Simulation summary

AlSnS2 (I4/mcm), (100) surface, 7.8 Å film / HSE06 hybrid DFT (remark: doubtful: it includes the strain energy of another functional's geometry) / surface formation energy 0.09 J m⁻²
Ba₂Mg₃Pt₂(110) (C2/m), 12.0 Å film / MACE-MPA-0 (machine-learned potential) / surface formation energy 0.71 J m⁻²
CeGa₂(11-20) (P6/mmm), 4.2 Å film / BLYP+SOC (remark: doubtful: it includes the strain energy of another functional's geometry) / surface formation energy 0.77 J m⁻²
Ta₅Mo₄Pt(110) (P4/mmm), 6.8 Å film / DFT (PBEsol) / surface formation energy 2.85 J m⁻²
Sc₄AgIn₂Ga(10-10) (R-3m), 5.6 Å film / r2SCAN meta-GGA / surface formation energy 1.26 J m⁻²
ZrAuIn(110) (F-43m), 20.4 Å film / r2SCAN meta-GGA / surface formation energy 1.79 J m⁻²
Mg₂In₇(0001) (P-31m), 21.9 Å film / WC (remark: doubtful: it includes the strain energy of another functional's geometry) / surface formation energy 0.64 J m⁻²
LaRh₂Si₂N(100) (I4/mmm), 8.0 Å film / SOGGA (remark: doubtful: it includes the strain energy of another functional's geometry) / surface formation energy 2.01 J m⁻²
V4MoMn5 (P4/mmm), (110) surface, 8.1 Å film / HISS (remark: doubtful: it includes the strain energy of another functional's geometry) / surface formation energy 3.95 J m⁻²
Gd₂Au₂Sn(100) (P4/mbm), 3.9 Å film / DFT (PBEsol) / surface formation energy 1.20 J m⁻²
CoNi2InSb (P-6m2), (11-20) surface, 4.1 Å film / HSE06 hybrid DFT (remark: doubtful: it includes the strain energy of another functional's geometry) / surface formation energy 1.25 J m⁻²
NbWMn₄(10-10) (P-3m1), 8.1 Å film / DFT (PBEsol) / surface formation energy 3.41 J m⁻²
ordered CdS₀.₅Se₀.₅(100) (Pmmn), 9.7 Å film / MS-PBEl (remark: doubtful: it includes the strain energy of another functional's geometry) / surface formation energy 0.51 J m⁻²
TlFeSe₂(100) (C2/m), 5.1 Å film / r2SCAN meta-GGA (remark: doubtful: it includes the strain energy of another functional's geometry) / surface formation energy 0.01 J m⁻²
RuNi2Cu (P-6m2), (11-20) surface, 6.4 Å film / DFT (PBEsol) / surface formation energy 2.68 J m⁻²
Li4CaSb2 (R-3m), (10-11) surface, 7.9 Å film / r²SCAN+rVV10 (remark: doubtful: it includes the strain energy of another functional's geometry) / surface formation energy 0.68 J m⁻²